DFT results

At the HSE06 on r2SCAN geometries level, an H atom (neighbours Zn at 1.65 Å (which has 3 O), In at 2.02 Å (5 O); nearest O at 2.51 and 2.53 Å; H at 1.91 Å) with the most spin in its sphere at an O vacancy holding two H (charge +1; as two H on metals; the missing O was bonded to 3 In and 1 Zn; nearest metals Zn at 1.7 Å, In at 2.3 Å, In at 2.3 Å, In at 2.5 Å and Zn at 3.0 Å) in InGaZnO4 in the amorphous state (remark: a learned potential made the glass; the structure isn't a minimum in HSE06; this form is never the stable one in HSE06) shows a site-projected s spin magnetisation (PAW sphere) of 0.176 electrons.
According to r2SCAN, an In atom (neighbours O at 2.06, 2.13, 2.14, 2.19 and 2.20 Å; nearest metal Zn at 2.92 Å; 3.22 Å from the defect) at an O vacancy (charge +1; the missing O was bonded to 1 In and 3 Zn; nearest metals Zn at 1.7 Å, In at 1.8 Å, Zn at 2.2 Å, Zn at 2.7 Å and In at 3.2 Å) in amorphous ternary oxide containing indium and zinc in a mole ratio of 1 to 2 (remark: a learned potential made the glass; it may ionize in a larger cell; this form is never the stable one in HSE06) has a site-projected s spin magnetisation (PAW sphere) of 0.007 electrons, a spin-up minus spin-down p occupancy of the atom's PAW sphere of 0.003 electrons and a d contribution to the atomic spin moment inside the PAW sphere of 0.000 electrons.
According to LAK on r2SCAN geometries, a Zn atom (neighbours O at 1.93, 2.10 and 2.11 Å; H at 1.58 Å; nearest metal Ga at 2.84 Å; 1.58 Å from the defect) at an O vacancy holding one H (charge 0; as H on metal; the missing O was bonded to 1 Ga and 2 Zn; nearest metals Zn at 1.5 Å, Zn at 2.1 Å, Ga at 2.7 Å, Ga at 3.0 Å and Ga at 3.4 Å) in amorphous ternary oxide containing gallium and zinc in a mole ratio of 1 to 1 (remark: a learned potential made the glass; this form is never the stable one in HSE06) has a site-projected s spin magnetisation (PAW sphere) of 0.002 electrons, a spin-up minus spin-down p occupancy of the atom's PAW sphere of 0.001 electrons and a d contribution to the atomic spin moment inside the PAW sphere of 0.000 electrons.
At the HSE06 on r2SCAN geometries level, an In atom (neighbours O at 2.13, 2.15, 2.17, 2.18, 2.19 and 2.22 Å; nearest metal Zn at 2.86 Å; 4.42 Å from the defect) at interstitial H (charge 0; as H on metal; nearest metals Zn at 1.8 Å, In at 2.0 Å, Zn at 2.8 Å, Zn at 2.9 Å and Zn at 3.0 Å) in amorphous In-Zn oxide (In:Zn = 1:5) (remark: a learned potential made the glass; the structure isn't a minimum in HSE06; this form is never the stable one in HSE06) shows a site-projected s spin magnetisation (PAW sphere) of -0.001 electrons, a spin-up minus spin-down p occupancy of the atom's PAW sphere of 0.000 electrons and a d contribution to the atomic spin moment inside the PAW sphere of 0.001 electrons.